First-principles data

Formula	Symmetry	System	Functional	Remark	Result
CoGaB2O6	R-3	Cd substituting for Ga, 1 in 4	r2SCAN meta-GGA	doubtful: the moment doesn't fit the electron count, so bands are partly filled on this k-mesh	total magnetic moment per cell 16.42 μ_B; maximum site-projected spin moment 3.167 μ_B
LiMnPO₄	Cmcm	substitutional copper impurity at the manganese site, site fraction 1/4	BEEF-vdW	not the ground state; doubtful: the moment doesn't fit the electron count, so bands are partly filled on this k-mesh	total magnetic moment per cell 14.46 μ_B; maximum site-projected spin moment 4.423 μ_B
scheelite CaWO₄	-	substitutional rhodium impurity at the tungsten site, doped with 25% rhodium	AK13	-	total magnetic moment per cell 1 μ_B; maximum site-projected spin moment 0.392 μ_B
MgVO₃	Cmcm	substitutional zinc impurity at the vanadium site, doped with 8.33% zinc	r2SCAN meta-GGA	-	total magnetic moment per cell 9 μ_B; maximum site-projected spin moment 0.789 μ_B
beta-Mn₃Al₉Si	-	substitutional vanadium impurity at the manganese site, site fraction 1/6	DFT (PBEsol)	doubtful: the moment doesn't fit the electron count, so bands are partly filled on this k-mesh	total magnetic moment per cell 2.287 μ_B; maximum site-projected spin moment 0.661 μ_B
InAl₃P₄	Pm	neutral antisite indium on the phosphorus sublattice (site 1 of 4), supercell size: 32 atoms	r2SCAN+D3(BJ)	-	total magnetic moment per cell 2 μ_B; maximum site-projected spin moment 0.245 μ_B
Y₂MnAsO₈	I4̄m2	neutral oxygen vacancy defect (next to 1 Mn), supercell size: 36 atoms	r2SCAN meta-GGA	-	total magnetic moment per cell 8 μ_B; maximum site-projected spin moment 3.032 μ_B
SrAgCrSe₃	P2₁/m	substitutional bromine impurity at the selenium site (next to 3 Ag and 1 Cr), doped with 16.7% bromine	TASK	-	total magnetic moment per cell 7 μ_B; maximum site-projected spin moment 3.791 μ_B
Y₂FePt₃Ge₄	P4̄m2	neutral antisite yttrium on the platinum sublattice (4-fold site), supercell size: 30 atoms	optB88-vdW	doubtful	total magnetic moment per cell 4.759 μ_B
B-Nb₂O₅	C2/c	substitutional lithium impurity at the niobium site, site fraction 1/8	DFT (PBEsol)	-	total magnetic moment per cell 4 μ_B; maximum site-projected spin moment 1.164 μ_B
HP3-SiS₂	-	substitutional gold impurity at the silicon site, site fraction 1/8	PBEsol+D3(BJ)	-	total magnetic moment per cell 1 μ_B; maximum site-projected spin moment 0.110 μ_B
PdSe₆Br₂	P1̄	substitutional tellurium impurity at the bromine site, site fraction 1/6	rVV10	-	total magnetic moment per cell 0.911 μ_B; maximum site-projected spin moment 0.209 μ_B
SrCaU₂O₈	P2/m	neutral uranium vacancy defect (site 1 of 2), supercell size: 24 atoms	PBEsol+U	-	total magnetic moment per cell 2 μ_B; maximum site-projected spin moment 0.816 μ_B
CaY₂Se₄	P2/m	substitutional arsenic impurity at the selenium site (4-fold site), site fraction 1/16	r2SCAN meta-GGA	-	total magnetic moment per cell 1 μ_B; maximum site-projected spin moment 0.508 μ_B
Sr₂SnO₄	P4₂/ncm	substitutional rhenium impurity at the tin site, site fraction 1/4	r2SCAN meta-GGA	-	total magnetic moment per cell 3 μ_B
InClBr₂	P1	substitutional tellurium impurity at the chlorine site (site 2 of 2), site fraction 1/8	DFT-LDA	-	total magnetic moment per cell 1 μ_B; maximum site-projected spin moment 0.902 μ_B